compound; space group; theory; magnetic moment [μB per atom]
rhombohedral Al₂Co₂Ti; R3m, no. 160; r²SCAN; 0.4
orthorhombic VMgO₃; Cmcm, no. 63; WC; 0.2